Simulation summary

formula	case	method	remark	distance from O to its nearest bonded Ru neighbour [Å]	max. O-Ru bond distance [Å]	distance from surface O to the bonded Si atom of the adsorbate [Å]
Ru(0001)-(2×2) with 0.25 ML of O in hcp sites	surface O atom (bonded to 2 Ru, and to Si of the adsorbate; 0.6 Å above the adsorbate-free surface's top heavy atom) beside reacted SiH2Cl2 (split into ClHSi (on O and Ru), H (on Ru) and Cl (on Ru)), at a coverage of 0.99/nm²	r²SCAN+rVV10	other products may be lower	2.14	2.32	1.66